Calculations on a sheet of Hf2ZrSnSe8 with MACE-MPA-0 (machine-learned potential) (remark: doubtful: the cell and its end members may not have kept one structure) yield an E_mix (reference: Hf3ZrSe8 and ZrSn3Se8 sheets of the same type) of 20.32 meV/atom.